Calculated properties

TPSS predicts that Bi7SbS12 in Pm, No. 6 (remark: doubtful: it includes the strain energy of another functional's geometry) has a mixing energy relative to Sb2S3 and Bi2S3 in the Pnma structure of 1.634 meV/atom.